Simulation summary

Q: What does DFT (PBEsol) give for Na2CdSe2 (space group Ibam)?
A: The electron effective mass m* is 0.17 m_0.

Q: What does DFT (PBE) give for YZnGaO4 (space group R3m) (-1.6% isotropic strain within the (10-10) plane)?
A: The electron effective mass m* is 0.35 m_0.

Q: What does DFT (PBEsol) give for CaPbZr2O6 (space group P4/mmm) (remark: doubtful)?
A: The electron effective mass m* is 0.69 m_0.

Q: What does DFT (PBEsol) give for MgLaYO4 (space group I4mm)?
A: The electron effective mass m* is 0.53 m_0.

Task: estimate the DFT (PBEsol) result for InBi2FeO6 (space group R3).
Answer: electron effective mass m* 2.08 m_0

Task: estimate the DFT-LDA result for MgPbAl4O8 (space group F-43m).
Answer: electron effective mass m* 1.95 m_0

Task: estimate the DFT (PBEsol) result for Mg2CdCaSe4 (space group Cm) (+2% isotropic strain within the (001) plane).
Answer: electron effective mass m* 0.18 m_0

Task: estimate the DFT (PBEsol) result for Mg3Zn5S7Se (space group P3m1).
Answer: electron effective mass m* 0.19 m_0

Task: estimate the DFT (PBEsol) result for In3AlO6 (space group R3) (+1.6% (0001) biaxial strain, out-of-plane dimension fixed).
Answer: electron effective mass m* 0.19 m_0

Q: What does r2SCAN meta-GGA give for Ge8Se3Te5 (space group Cm)?
A: The electron effective mass m* is 0.32 m_0.

Task: estimate the optB88-vdW result for K2CuAs (space group Cmcm) (under 4.5 GPa).
Answer: electron effective mass m* 0.37 m_0

Task: estimate the DFT-LDA result for SnSi4C5 (space group R3m) (+3% uniaxial strain along [11-20]).
Answer: electron effective mass m* 0.36 m_0

Task: estimate the DFT (PBEsol) result for Cs4SnS4 (space group P-43m).
Answer: electron effective mass m* 0.52 m_0

Q: What does DFT (PBEsol) give for Pb2Zn2Se2TeS (space group P3m1)?
A: The electron effective mass m* is 0.37 m_0.

Q: What does r2SCAN meta-GGA give for a sheet of GaGe2SbS5 (on the lattice of ScGe2SbS5) (remark: doubtful)?
A: The electron effective mass m* is 0.19 m_0.

Task: estimate the vdW-DF result for WMoSe4 (space group P-6m2) (-1.6% isotropic strain within the (0001) plane).
Answer: electron effective mass m* 0.49 m_0